Simulation summary

We ran PBE on Sn4SiGe3N8 (P1, triclinic) and found that its orientationally averaged effective hole mass (harmonic average) is 0.716 m₀. When BaSnO2Se (P4/mmm, tetragonal) is calculated with PBEsol, the crystal density is 6.377 g cm⁻³, the average nearest-neighbor distance ⟨d_NN⟩ is 2.413 Å, the cell parameter a is 4.290 Å, the cell length c is 5.193 Å and the mean distance between the selenium site and the 2 closest atoms is 2.596 Å. We ran PBEsol on Al5P4Sb (I-4, tetragonal) and found that its average volume per atom is 22.0 Å^3/atom. We ran PBE on Pb2SSe (R-3m) and found that its bulk modulus B is 50 GPa.